First-principles data

compound  symmetry  system  functional  remark  result
carbon dioxide  No. 64  at 2 GPa  r²SCAN  -  computed direct gap E_g,dir 8.097 eV
TlCaO3  No. 221  -  PBEsol  -  isotropic Poisson ratio (VRH) 0.342; v_L (polycrystal) 5.117 km s⁻¹; shear sound speed (polycrystalline) 2.507 km s⁻¹; Debye characteristic temperature from elastic data 343.1 K
MgBe3S3Se  Pmm2  -  r²SCAN  doubtful  electron effective mass 0.41 m_e
Ni2CoMn  No. 47  -1.5% biaxial strain in the (001) plane  MACE-MPA-0 (machine-learned potential)  -  strain-induced change in total energy 6.236 meV/atom; average in-plane stress (σ_xx + σ_yy)/2 (tensile > 0) -5.855 GPa